Task: estimate the r²SCANh result for Ca7MgZn8O16 (space group Cm).
Answer: formation energy per atom -2.35 eV/atom

Q: What does DFT (r2SCAN) give for Gd3Ni6Si2 (space group Im-3m)?
A: The formation energy per atom is -0.58 eV/atom.

Q: What does DFT (r2SCAN) give for BaZn3ScGaO7 (space group P63mc)?
A: The formation energy per atom is -2.40 eV/atom.

Q: What does DFT (r2SCAN) give for LiGaSe2 (space group I-42d)?
A: The formation energy per atom is -1.06 eV/atom.

Q: What does DFT (r2SCAN) give for YHf7Pd16Sn8 (space group Fm-3m)?
A: The formation energy per atom is -0.74 eV/atom.

Q: What does r²SCAN+rVV10 give for NaZr3Te6 (space group P-31m)?
A: The formation energy per atom is -1.09 eV/atom.

Q: What does DFT (r2SCAN) give for Ta2V3Os (space group P63/mmc)?
A: The formation energy per atom is -0.35 eV/atom.

Q: What does DFT (r2SCAN) give for CsIrO4 (space group I41/a)?
A: The formation energy per atom is -0.93 eV/atom.

Q: What does DFT (r2SCAN) give for ordered ZnSe0.5S0.5 (space group P-4m2) (nonmagnetic calculation)?
A: The formation energy per atom is -0.91 eV/atom.

Q: What does DFT (r2SCAN) give for chalcopyrite LiGaTe2 (space group I-42d)?
A: The formation energy per atom is -0.74 eV/atom.

Task: estimate the r²SCAN+rVV10 result for chalcopyrite AgInS2 (space group I-42d).
Answer: formation energy per atom -0.55 eV/atom

Task: estimate the DFT (r2SCAN) result for Sc4Co7Ge6 (space group Im-3m).
Answer: formation energy per atom -0.54 eV/atom

Q: What does DFT (r2SCAN) give for LuPdAl (space group P-62m)?
A: The formation energy per atom is -0.90 eV/atom.

Q: What does r²SCAN+rVV10 give for BaSrSb3 (space group Pnna)?
A: The formation energy per atom is -0.97 eV/atom.

Task: estimate the r²SCAN+rVV10 result for NaGaTe2 (space group I4/mcm).
Answer: formation energy per atom -0.71 eV/atom

Task: estimate the hybrid DFT (HSE06) result for Al4C2SeS (space group I-4).
Answer: formation energy per atom -0.59 eV/atom